DFT (r2SCAN) gives the amorphous ZrO2/Pt3Au interface (remark: a learned potential made the glass) a Φm,vac (separated metal slab) of 5.294 eV and a W_sep (unrelaxed) of 1.261 J/m^2.